First-principles data

DFT (r2SCAN) gives AgAuAl2O4 (P-6m2) (+1% uniaxial deformation along [0001]) a theoretical band gap E_g of 0.67 eV.
r2SCAN+rVV10 predicts that CBrN (Pmmn) (at 6 GPa) has a theoretical band gap E_g of 4.28 eV.
r2SCAN+D3(BJ) predicts that LaH2I (R-3m) (+4.5% shear strain between [11-20] and [1-100]) has a theoretical band gap E_g of 2.57 eV.
DFT-PBEsol gives CaIrRuSi2 (I-4m2) (cell parameters taken from CaIrRuGe2) a theoretical band gap E_g of 0.00 eV.
hybrid DFT (HSE06) predicts that MoSi2-type Cr2Al (-1% uniaxial deformation along [100]) has a theoretical band gap E_g of 0.00 eV.
DFT (LDA) predicts that Rb2PdAsP (P21/m) (biaxial ε_∥ = -1.2%, (001) plane) has a theoretical band gap E_g of 0.76 eV.
SOGGA gives PbRuTeO6 (P312) (biaxial ε_∥ = -2%, (0001) plane) a theoretical band gap E_g of 0.00 eV.
DFT-PBEsol gives K3MgCdBiO6 (C2) a theoretical band gap E_g of 1.39 eV.